Simulation summary

crystal  symmetry  case  method  remark  result
InAl3P3Bi  P3m1, no. 156  -  DFT (PBEsol)  -  bulk modulus 66 GPa
Hf3ZrCN3  P4/mmm  -  DFT (PBEsol)  -  volume 11.7 Å³ per atom
ordered ZnS0.5Te0.5  P3m1, no. 156  -  PET-OMat-S (machine-learned potential)  -  volume 24.8 Å³ per atom
TaNb5C3  Cm  -  DFT (PBEsol)  -  theoretical band gap 0.00 eV
Rb2LiIrI6  P-3m1, no. 164  under an applied pressure of 2 GPa  hybrid DFT (HSE06)  -  theoretical band gap 2.39 eV
MgTaCu2  P4/mmm  -  DFT (LDA)  -  theoretical band gap 0.00 eV
ordered In0.6Al0.4P0.2As0.8  R3m, no. 160  -  DFT (r2SCAN)  without LO-TO splitting  highest zone-center phonon frequency 371 cm⁻¹
MgLaMn2Al  I-4m2, no. 119  -  PBEsol+SOC  -  density of states within about 0.2 eV of the Fermi level 0.748 states/eV per atom; largest spin moment on one atom 1.140 μB; largest orbital moment on one atom, in size 0.016 μB